Compound, Space group, Method, Result
scandium molybdenum carbide (ScMoC2), #194, DFT (r2SCAN), contribution of carbon p states to the DOS at the Fermi energy 0.268 per eV per atom of any kind
barium hafnium zirconium oxide (Ba2HfZrO6), #123, DFT (r2SCAN), net magnetization 0.00 μB/atom
Rb2Mn3Cl8, P-3m1, r2SCAN+rVV10, volume 30.7 Å³/atom
rubidium sodium iron oxide (RbNaFe2O4), #7, DFT (PBE), volume 15.8 Å³/atom